Task: estimate the SevenNet-0 (machine-learned potential) result for HfNbN2 (P-6m2).
Answer: elastic constant C44 117.1 GPa, polycrystalline Poisson's ratio ν (Hill average) 0.352, polycrystalline longitudinal elastic wave velocity v_l 6.164 km/s, shear sound speed (polycrystalline) 2.944 km/s and Debye temperature derived from elastic moduli 439.8 K